r2SCAN run on W2MoN5 in Cm finished: crystal density = 10.71 g/cm3
r2SCAN run on Cr3FeTe6 in P-31c finished: K_0 = 45 GPa
r2SCAN+U run on Ru2TiO6 in Pnnm finished: crystal density = 6.04 g/cm3
r2SCAN+rVV10 run on RhAs4 in R-3m finished: volume per atom = 19 Å³/atom